Simulation summary

With PBE0, we obtain for hematite (diiron trioxide) a largest atom-resolved magnetic moment of 3.93 μ_B, a magnetic polarization J of 0.00 T and an E(lowest non-FM order) − E(FM) of -245 meV per magnetic atom. In experiments on Fe2O3 (R-3c), the ordered moment is 4.9 μB (α, for Fe, 4.2 K) and the saturation magnetisation is 0.00314 T (hematite (α), approximate, weak ferromagnetism).